- thermal ALD of Ru on Ru(0001) from Ru(CH2CHCH2)2(cod), then NH3, then H2, doses: 10 Pa for 2 s then 100 Pa for 10 s then 100 Pa for 10 s, with 5 s purges, cod: 1,5-cyclooctadiene: a mean-field microkinetic model on optB88-vdW//rev-vdW-DF2 (worse than guessing on published processes) (remark: this model missed its lab check; the model has no sink for the precursor's carbon, so any that stays limits growth; self-limited growth, with solid C favoured) net Ru deposition per ALD cycle at 400 °C 0.39 atoms/nm²